DFT results

Compound; Space group; Theory; Shear elastic modulus [GPa]; E [GPa]; Poisson's ratio ν; ρ [g cm⁻³]; Bulk modulus of elasticity [GPa]; Universal anisotropy factor A_U
tetragonal SrCoRuP2; I-4m2; DFT (r2SCAN); 55.2; 140; 0.27; 5.88; 94.8; 1.5
tetragonal ScFeAl5; P4/mmm; DFT (r2SCAN); 74.3; 178; 0.20; 3.43; 97.4; 0.17